formula	space group	case	theory	work function [eV]
hexagonal MnPtGa	P63/mmc	(10-12) surface	r²SCAN	4.5
tetragonal Cr2ThSi2C	P4/mmm	(102) surface	r²SCAN	3.8
trigonal Ti2ScN2	P-3m1	(01-12) surface	r²SCAN	3.1
monoclinic TaTiC	C2/m	(201) surface	r²SCAN	3.7
Ta8Nb3W2	P-1	(010) surface	r²SCAN	4.1
orthorhombic Au2CuBa3	Pnma	(001) surface	r2SCAN+rVV10	2.7
trigonal Pt2Ir	P-3m1	(0001) surface	r²SCAN	5.6
orthorhombic Mo2Ti4Si5	Ibam	(010) surface	r²SCAN	4.3
tetragonal Pd2LaSb2	P4/nmm	(100) surface	r2SCAN+rVV10	4.2
hexagonal Y4GeN3	P63/mmc	(10-12) surface	r²SCAN	2.9
tetragonal BiNd2	I4/mmm	(114) surface	r2SCAN+rVV10	3.2
tetragonal Ga2ZnNb	P4/mmm	(111) surface	r2SCAN+rVV10	4.6
tetragonal Al4IrPrSi2	P4/mmm	(102) surface	r²SCAN	4.3
orthorhombic Ir5Y6	Immm	(001) surface	r²SCAN	2.9
orthorhombic Pt5VTi2	Ibam	(101) surface	r²SCAN	4.8
monoclinic Cr2Ti2C3	C2/m	(101) surface	r²SCAN	4.2
rhombohedral Ga2RhFe4	R-3m	(10-14) surface	r²SCAN	4.2
tetragonal Cu8Mg	I4/mmm	(211) surface	r²SCAN	4.3
rhombohedral Ni9Gd2La	R-3m	(11-26) surface	r²SCAN	3.4
BaPd3Au2	Cmmm	(201) surface	r²SCAN	4.0
orthorhombic Lu3BC3	Cmcm	(100) surface	r²SCAN	3.4
trigonal Al7Mg2	P-31m	(2-1-11) surface	r²SCAN	3.9
orthorhombic InPd5Y12	Immm	(101) surface	r²SCAN	3.6
orthorhombic CuYSi2	Cmcm	(001) surface	r²SCAN	4.0
Pt3Ga	P4/mbm	(101) surface	r²SCAN	5.2
hexagonal Cu2Hf	P6/mmm	(10-11) surface	r²SCAN	4.2
tetragonal pentamolybdenum trisilicide	-	(301) surface	r²SCAN	4.4
Ca2Au2Bi	P4/mbm	(211) surface	r2SCAN+rVV10	3.6
orthorhombic PtLu	Pnma	(210) surface	r²SCAN	3.6
tetragonal Ta2Se	P4/nmm	(001) surface	vdW-DF-cx	3.9
CaHf2N3	P-3m1	(0001) surface	r²SCAN	3.4
CuPN2	I-42d	(102) surface	r2SCAN+rVV10	5.5